Compound; Space group; Case; Theory; Remark; p-orbital spin population in the atom's PAW sphere [electrons]
beta-silicon nitride; -; Hg_Si defect, charge +1, spin 3/2, about C1 symmetry, nucleus: N with 2 Si at 1.74 Å and 1 Hg at 2.13 Å, with the most spin; HSE06; the ground state is unsure; 0.537
α-alumina; R-3c; Hf_Al-F_O, charge -1, spin 1/2, about C1 symmetry, nucleus: O with 4 Al at 1.86 to 1.98 Å, 3.28 Å from the atom with the most spin; HSE06; -; 0.005
hexagonal boron nitride; -; H_i-B_N, at the measured lattice, charge 0, spin 1/2, about Cs symmetry, nucleus: N with 3 B at 1.43 to 1.46 Å, 2.55 Å from the atom with the most spin, mean of 2 alike; HSE06; -; 0.015
polar orthorhombic hafnium oxide; Pca2_1; O_i-Zr_Hf, charge +1, spin 1/2, about C1 symmetry, nucleus: O with 2 Hf at 2.04 to 2.15 Å and 1 Zr at 2.18 Å, 2.44 Å from the atom with the most spin; HSE06; "this charge is never the stable one; the electron may be partly the host's own"; 0.037
tetragonal rutile tin dioxide; -; Mo_Sn defect, charge 0, spin 1, about C2h symmetry, nucleus: O with 1 Mo at 2.03 Å and 2 Sn at 2.07 to 2.08 Å, 2.03 Å from the atom with the most spin, mean of 2 alike; HSE06; -; 0.004
MgO; Fm-3m; Li on Mg's site next to Na on Mg's site, charge -1, spin 1/2, about Cs symmetry, nucleus: O with 4 Mg at 2.03 to 2.16 Å and 1 Na at 2.26 Å, with the most spin; HSE06; HSE06, which gave the structure, may spread the hole too far; 0.577
monoclinic gallium oxide; -; C_O defect, charge -1, spin 1/2, on the O site with 3 Ga at a mean 1.87 Å, about Cs symmetry, nucleus: O with 3 Ga at 1.87 to 1.94 Å, 3.06 Å from the atom with the most spin, mean of 2 alike; HSE06; -; 0.009
monoclinic zirconia; -; Ru_Zr defect, charge 0, spin 1, about C1 symmetry, nucleus: O with 1 Ru at 2.06 Å and 3 Zr at 2.18 to 2.31 Å, 2.06 Å from the atom with the most spin; HSE06; -; 0.046